Simulation summary

Compound  Symmetry  Theory  R(450 nm) [%]  R(550 nm) [%]  R(633 nm) [%]  R(650 nm) [%]
SnBi2As3  I4/mmm  r2SCAN+rVV10  89  88  88  88
ZnPt2ScCa  No. 119  r2SCAN  41  40  41  44